Computed values

1. KEuBr3 [R-3]: r²SCAN+rVV10 minimum Eu–Br interatomic distance 2.99 Å, minimum K–Br interatomic distance 3.20 Å
2. GeMn2Ni5 [Pbam, No. 55]: DFT-r2SCAN minimum Ni–Ge interatomic distance 2.44 Å, minimum Mn–Ni interatomic distance 2.47 Å
3. Ti2TaAu [P4/mmm]: DFT-r2SCAN minimum Ti–Ta interatomic distance 2.78 Å, minimum Ti–Au interatomic distance 2.83 Å
4. O12Se2Ta3Tl [P-3m1, No. 164]: DFT-r2SCAN minimum Se–O interatomic distance 1.72 Å, minimum Ta–O interatomic distance 1.88 Å, minimum Tl–O interatomic distance 3.23 Å